First-principles data

Calculations on the band of the antisymmetric Hf-O stretch of O bonded to three Hf and Mo (mixed with the Hf-O stretch of OH bonded to two Hf; the higher in wavenumber of 2 such; one mode per cell) at the reacting site after the step O-H* + MoF6 → O-MoF5* + HF on hydroxylated monoclinic HfO<sub>2</sub>(-111) with terminal and bridging OH densities of 2.3 and 2.3 nm⁻² respectively (1.3 nm² cell) with rev-vdW-DF2 (remark: such values missed their lab check in r2SCAN+rVV10; other bonds also changed, which the equation doesn't show; the product may have lower forms; less sure, as it couples to atoms that were held) yield a harm. freq. of 590 cm⁻¹.

Calculations on the band of the O-H stretch of hydrogen-bonded OH bonded to Si (the higher in wavenumber of 2 such; one mode per cell) at the reacting site after the step O-Ru(C5H5)(CO)2* + H2O → O-Ru(OH)(CO)2* + CpH (earlier: RuCpEt(CO)2 binds at O-H and loses Et as C2H6) on α-cristobalite SiO2(101) with 4.9 single silanols per nm² (1.6 nm² cell) with rev-vdW-DF2 (remark: such values missed their lab check in r2SCAN+rVV10; the product may have lower forms) yield a harm. freq. of 3469 cm⁻¹.